## nitrogen on the oxygen site near the interface of a-SiO₂ on a-InGaZnO₄, at a depth of 0.8 Å in amorphous InGaZnO₄ from interface 1, with 1 Ga, 1 In and 1 Si nearest neighbors
hybrid DFT (HSE06) results
remark: one site in one model; this method missed its lab check
A_iso(14N) of the atom with the highest spin population, q = 0: 31.8 MHz

## polar orthorhombic (Pca21) Hf₀.₅Zr₀.₅O₂ with Mg on 6.25% of the cation sites and compensating vacancies on 3.12% of the O sites, biaxially strained (-2%) (111) film, single Hf₁₅Zr₁₅Mg₂O₆₂ SQS, coherent polarization reversal through the tetragonal structure
HSE06 on r²SCAN+rVV10 geometries results
remark: the tetragonal structure is distorted
theoretical band-gap energy (at the transition state): 5.52 eV

## α-Ga₂O₃ (R-3c) with a 3.12% Ge fraction on the Ga sublattice (1.3×10²¹ cm⁻³), without spin-orbit coupling, periodic arrangement of neutral dopant atoms, undoped bulk r2SCAN cell dimensions
LAK on r²SCAN geometries results
remark: the same calculation in HSE06 missed its lab check
rigid-band conductivity effective mass of the pure host at the same free-electron density: 0.438 m_0
unscreened intraband plasma energy ħω_p of the dopant-free host with the Fermi level rigidly shifted to the same electron density: 2.02 eV

## amorphous oxide of In and Zn in the atomic ratio 1:5, O atom (bonded to 4 Zn; 3.46 Å from the defect) at interstitial H (charge -1; as a hydroxyl; nearest metals Zn at 2.5 Å, Zn at 2.5 Å, Zn at 2.6 Å, Zn at 2.7 Å and In at 2.9 Å)
LAK on r²SCAN geometries results
remark: such values missed their lab check; a learned potential made the glass; it may ionize in a larger cell; metals trap two of the electrons, and in HSE06 such forms are almost never as stable as charge +1; includes a lasting rearrangement of the glass
oxygen-17 quadrupolar coupling C_Q: -0.72 MHz

## clean Mo(110) surface, band of the umbrella of CH3 bonded to C (the higher in wavenumber of 2 such; 2 modes per cell) at the reacting site after the step Ru(dmbd)(CO)3 → Ru(dmbd)(CO)2* + CO* (dmbd = 2,3-dimethylbutadiene), cell covering 1.1 square nanometres
rev-vdW-DF2 results
remark: such values missed their lab check in r2SCAN+rVV10; the product may have lower forms
intensity-weighted average harmonic wavenumber: 1360 1/cm

## hexagonal germanium dioxide, Al_{Ge}, charge 0, spin 1/2, about C1 symmetry, nucleus: O with 1 Al at 1.70 Å and 1 Ge at 1.71 Å, 2.77 Å from the atom with the most spin
r²SCAN on HSE06 geometries results
remark: HSE06, which gave the structure, may spread the hole too far
eQV_zz/h at the ¹⁷O nucleus: -5.49 MHz
integrated spin magnetization in the atom's Voronoi volume: 0.069 electrons

## gallium phosphide (GaP) (F4̄3m), Si substituting for Ga at the Ga core of a 90° Shockley partial, Burgers vector 1/6⟨112⟩, line along ⟨110⟩, glide plane (111), core structure: glide set, with the double-period reconstruction, one defect per 15.4 Å of line
HSE06 on r²SCAN geometries results
remark: not checked against measurements
ground-state charge of the core-segregated defect with EF at the middle of the band gap: 1 e
thermodynamically stable defect charge state in bulk, midgap Fermi level: 1 e

## Si(100)-(2×1), with one H on each dimer atom, reaction Si-H* + Sb(NMe2)3 → Si-Sb(NMe2)2* + HNMe2 (ligand exchange on a hydrogen-ended surface), 1.18 nm² cell
r²SCAN+rVV10 results
remark: not checked against measurements; includes a rearrangement after desorption
energy needed to release the adsorbed product into the gas phase: -0.11 eV

## a shorted capacitor of tetragonal (P4mm) PbZr0.5Ti0.5O3 (001) between TiC(001) electrodes, 17 cation planes thick, ending in PbO, ordered alloy, rock-salt TiC strained to fit the film, abrupt single-domain model, at the interface that the polarization points toward
r²SCAN+rVV10 results
remark: not checked against measurements; the electrode is strained by up to 7.7%
number of contacts per unit area between film O and electrode Ti atoms: 3.1 per nm²
shortest O(film)–Ti(electrode) distance: 2.03 Å
average O(film)–Ti(electrode) contact distance: 2.03 Å
number of contacts per unit area between film Pb and electrode Ti atoms: 18.9 per nm²
shortest Pb(film)–Ti(electrode) distance: 2.76 Å
average Pb(film)–Ti(electrode) contact distance: 3.19 Å

## rutile SnO2 (P42/mnm), vanadium (V, which isn't a vacancy) on Sn's site, net spin 1 μB at charge 0 and 2 μB at charge -1
DFT (r2SCAN) results
remark: one charge would lose its carrier to a band; from an extrapolated curve; such values missed their lab check
relaxation energy in charge state -1, from the equilibrium geometry of charge state 0: 0.60 eV
dimensionless Huang–Rhys coupling constant S for the defect relaxing in charge state -1 from its charge 0 geometry: 8.5

## clean W(110) surface, C atom (bonded to O and W, and to 3 W of the surface; C-O 1.27 Å, C-W 2.23 Å, C-surface W 2.08 to 2.65 Å) of intact adsorbed W(CO)6, adsorbate coverage of 0.88 per nm²
r²SCAN ΔSCF on r²SCAN+rVV10 geometries results
remark: its lab check passed, but had no case like this; partly dissociated, with a bond stretched by over 18%; at best metastable, as a reacted form is lower
C 1s core-level binding energy relative to EF (calibrated against one experimental peak): 284.97 eV

## RuCp2 adsorbed on AlN(10-10), with one OH on each top Al and one H on each top N, not dissociated, surface concentration 1.08E14 cm-2
r²SCAN+rVV10 results
remark: the surface is metastable, as it has a lower form
shortest adsorbate-surface H···H contact (non-bonded): 2.06 Å

## HCl adsorbed on Ni/Si-terminated NiSi(111) precovered with 2.6 H per nm², 1.16 nm² cell
optB88-vdW//rev-vdW-DF2 results
remark: the same calculation in rev-vdW-DF2 missed its lab check on clean surfaces
adsorbate binding energy (negative = attractive): -0.26 eV
change in adsorption energy relative to the clean surface (positive = weaker binding): 0.05 eV

## hydroxylated α-Al2O3(0001), with 15.3 bridging OH per nm², reaction O-H* + P(NMe2)3 → O-P(NMe2)2* + HNMe2 (first ligand exchange), 1.37 nm² cell
RPBE//r²SCAN+rVV10 results
remark: r2SCAN+rVV10 missed its lab check on barriers; a lower path may exist
transition-state energy above the adsorbed reactants: 2.95 eV
transition-state energy relative to the separated reactants: 3.20 eV
reverse activation barrier Ea,r with respect to the adsorbed products: 2.53 eV
overall kinetic barrier (largest E_later − E_earlier over all pairs of states, counting desorption): 3.20 eV

## Hf₀.₅Zr₀.₅O₂:(Y,P) in the polar Pca2₁ phase, on 3.12% and 3.12% of cation sites respectively, unstressed, one Hf₁₅Zr₁₅YPO₆₄ SQS, uniform polarization inversion, SA-type oxygen displacement across the cation planes, Pbcm structure on the path
DFT (r2SCAN) results
remark: the same calculation in r2SCAN+rVV10 missed its lab check; real films switch at far lower fields
theoretical intrinsic coercivity from the steepest slope of the polarization-reversal path, forward: 35.2 MV/cm
intrinsic Ec from the steepest slope of the path (backward): 38.1 MV/cm

## a C vacancy near the interface of SiO2 on 4H-SiC(1-100), 0.2 Å into the 4H-SiC from interface 2, at a site bonded to 1 O + 3 Si
hybrid DFT (HSE06) results
remark: one site in one model; one charge is only metastable; the defect moves or rebonds away from this site; includes a wider rearrangement of the stack; this method missed its lab check
vertical (-2 → -1) level relative to the valence band maximum of 4H-SiC: 2.87 eV
E_rel (q: -2 → -1, after the vertical transition): 0.75 eV
total mass-weighted displacement, -1/-2: 1.8 amu^½ Å

## SiMe4 adsorbed on Si0.5Ge0.5(100), with OH on each dimer's Si and H on its Ge, on alternate sides of the row, coverage 0.82 per nm², intact
r²SCAN+rVV10 results
remark: one random arrangement of the alloy
sum of the net atomic Bader charges over the adsorbate: 0.02 e
vacuum-level change caused by the adsorbate: -0.12 eV

## bare RuO2(110), ordered monolayer of the phosphonic acid C6H7O3P (R-PO(OH)2 → RPO3H* + H*, R = phenyl, H* on a surface anion), 5.1 molecules per nm², 2 per cell
r²SCAN+rVV10 on rev-vdW-DF2 geometries results
remark: not checked against measurements; r2SCAN+rVV10's magnetism here may be an artefact; not every molecule is bonded to the surface; protons moved, so the layer isn't quite the equation's product; without spin, though the layer may be magnetic
ΔE_rxn per molecule (vs uncoated surface + gas, negative if favourable): -2.75 eV

## the reaction SiH2Cl2* → SiHCl2* + H* on Ru/Si-terminated CsCl-type RuSi(110) precovered with 14.4 Si per nm², 0.97 nm² cell
rev-vdW-DF2 results
remark: not checked against measurements; the surface itself rearranges
reaction energy E_rxn, non-interacting separate adsorbates: -0.46 eV

## Se-doped 4H-SiC (P6₃mc, 1.3×10²¹ cm⁻³, 2.78% of Si sites substituted), periodically repeated neutral dopants, k site coordinated by 4 C, r2SCAN lattice constants of the pristine host, site symmetry 3m, no SOC
DFT (r2SCAN) results
remark: not checked against measurements; another form is close in energy, and other methods may prefer it
doping-induced shift of the lowest level of the split conduction band edge: -0.789 eV
spectral weight of the lowest CBM-derived level: 7 %
shift of the second-lowest split CBM level upon doping: -0.211 eV
spectral weight of the first excited sublevel of the split conduction band minimum (CBM): 70 %
change in energy on doping of the third-lowest component of the split conduction band edge: 0.340 eV
share of spectral weight in the third-lowest sublevel of the split CBM: 17 %

## amorphous oxide of In and Zn in the atomic ratio 1:2, O atom (bonded to 2 In and 2 Zn; 2.76 Å from the defect) at an O vacancy with two H 4.3 Å away (charge 0; as two H on metals; the missing O was bonded to 4 In; the metals nearest to the vacant site are In at 2.2 Å, In at 2.7 Å, In at 2.7 Å, In at 2.9 Å and Zn at 3.0 Å)
HSE06 on r²SCAN geometries results
remark: such values missed their lab check; a learned potential made the glass; includes a lasting rearrangement of the glass
oxygen-17 quadrupolar coupling C_Q: 1.77 MHz

## wurtzite ZnO co-doped with Li (8.33% of cation sites) and Y (8.33% of cation sites), fully relaxed, single Zn₄₀Li₄Y₄O₄₈ SQS, single domain
DFT (r2SCAN) results
remark: the same calculation in r2SCAN+rVV10 missed its lab check
piezoelectric tensor component d33: 23.0 pm/V
piezoelectric tensor component d31: -10.5 pm/V
piezoelectric tensor component d15: -14.6 pm/V
effective d33,f of a film clamped by its substrate, along c: 10.15 pm/V

## zinc-blende ZnS, Ge_{Zn}, charge +2, atom: S with 1 Ge at 2.26 Å and 3 Zn at 2.46 Å, 2.3 Å from the defect
DFT (r2SCAN) results
net Bader charge on S in the ground state: -0.85 e
Bader charge difference Δq of S (defective minus pristine crystal): 0.10 e

## step CHCHCHCHCHCCHCH* → CHCHCHCHCCHCH* + CH* on the (001) surface of η2-CuAl (b < c < a) with Al/Cu termination
rev-vdW-DF2 results
remark: this method missed its lab check
reaction barrier measured from the adsorbed reactant: 1.57 eV